A palladium substitutional on platinum in hexagonal Au3Pt (P-6m2) (site fraction 1/9) was studied in HSE06 hybrid DFT (remark: doubtful), where its density of states within about 0.4 eV of the Fermi energy equals 0.348 states/eV per atom.

Within DFT (PBEsol), Bi substituting for Li (site 2 of 2) in hexagonal LiO (P63/mmc) (1 in 16) is found to have a substitutional energy of 0.51 eV.

Within HSE06 hybrid DFT, the (1 0 0) facet of orthorhombic IrGe (Pnma) (film thickness 8.3 Å) is found to have a density of states within about 0.2 eV of the Fermi energy of 0.444 states/eV per atom.

Within r²SCAN+D3(BJ), a neutral oxygen interstitial in orthorhombic CaSr2Ba3 (Cmmm) (periodic cell with 24 atoms) is found to have a density of states within about 0.4 eV of the Fermi energy of 1.354 states/eV per atom.

Within HSE06 hybrid DFT, rhombohedral Au3Rb2CsSb2 (R-3m) is found to have an incompressibility of 17 GPa.

Within DFT (PBEsol), a neutral oxygen interstitial in trigonal Bi2Ti6N (P-3m1) (27-atom cell, μi = μi(pure element)) is found to have an E_f of -4.21 eV.

A tungsten substitutional on calcium in orthorhombic Bi4Ti3Ca (Fmmm) (site fraction 1/4) was studied in HSE12, where its density of states within about 0.4 eV of the Fermi energy equals 0.305 states/eV per atom.

A neutral vacant sulfur site (site 5 of 5) in monoclinic Cd3Mg3S5Te (Cm) (periodic cell with 36 atoms) was studied in DD-r²SCANH, where its theoretical widest gap in the density of states around EF equals 3.217 eV and its theoretical HOMO-LUMO gap equals 3.217 eV.

The (10-10) facet of trigonal Sn4Pb2S3Se3 (P-3m1) (film thickness 10.8 Å) was studied in DFT (PBEsol), where its ionisation energy equals 4.65 eV.

monoclinic ZrLi2Na2S2O2 (C2/m) was studied in HSE06 hybrid DFT, where its cell volume per atom equals 15.0 Å3/atom.

The (001) surface of ZrMoGe (Pnma) (16.6 Å film) was studied in r²SCAN+SOC (remark: doubtful: it includes the strain energy of another functional's geometry), where its surface energy γ equals 2.29 J/m².

Within HSE06 hybrid DFT, the (100) surface of Gd2S3-type Sc2O3 (Pnma) (8.4 Å film) is found to have an ionisation energy of 7.41 eV.

The (10-11) surface of Co2Cu2Al (R-3m) (4.4 Å film) was studied in r2SCAN meta-GGA (remark: doubtful), where its work function Φ equals 4.24 eV.

A palladium substitutional on platinum in tetragonal Cu2PtFe (I-4m2) (site fraction 1/8) was studied in r²SCAN+rVV10, where its density of states within about 0.4 eV of the Fermi energy equals 0.564 states/eV per atom, its spin polarisation in the vicinity of the Fermi level equals -56.19 %, its total spin moment per cell equals 29.33 μ_B and its largest atomic spin magnetic moment equals 3.345 μ_B.

A neutral vacant yttrium site in tetragonal AgPt9Y2 (P4/mmm) (24-atom cell, μi = μi(pure element)) was studied in MACE-MPA-0 (machine-learned potential), where its E_f equals 5.41 eV.

Within r2SCAN meta-GGA, the (10-11) facet of rhombohedral ZnCu6 (R-3) (film thickness 8.5 Å) is found to have a surface energy γ of 1.87 J/m².

Within r²SCAN+D3(BJ), the (1 1 0) facet of orthorhombic Li2SiO3 (Cmc2_1) (film thickness 14.0 Å) is found to have an ionisation energy of 6.03 eV.

Within r2SCAN meta-GGA, HfSnS3Se (Imm2) is found to have an electron effective mass of 0.26 m_0.

Within r²SCAN+D3(BJ), a sheet of TiVSn2S8 (P2/m) (2 layers) is found to have a cleavage energy of 0.33 J/m².

Within DFT (PBEsol), a neutral vacant silver site (site 1 of 2) in tetragonal ZnAg2AsS4 (I-4) (periodic cell with 32 atoms) is found to have a density of states within about 0.4 eV of the Fermi energy of 0.309 states/eV per atom.

The (1 1 0) facet of orthorhombic ordered Mg0.5Cd0.5Te (Pmc2_1) (film thickness 7.9 Å) was studied in HSE06 hybrid DFT, where its theoretical electronic band gap equals 2.72 eV.

Within HSE06 hybrid DFT, trigonal AlCo (P3m1) is found to have a theoretical electronic band gap of 0.00 eV. Experimentally, AlCo (Pm-3m) has a band gap of 0 eV (metallic, no gap).

Within vdW-DF, Te substituting for As (site 3 of 4) in In6GaAs7 (P1) (1 in 14) (remark: doubtful: it includes the strain energy of another functional's geometry) is found to have a substitutional energy of 0.05 eV.

Within HSE06 hybrid DFT, cubic ZnIrMnTi (F-43m) (remark: doubtful: it includes the strain energy of another functional's geometry) is found to have a formation energy of -0.54 eV per atom.